Formula; Symmetry; Functional; Shear modulus [GPa]; Young's modulus [GPa]
Ag₄Ba₄Li₂K₂Po₃Te₉; P1, triclinic; r2SCAN+rVV10; 20; 50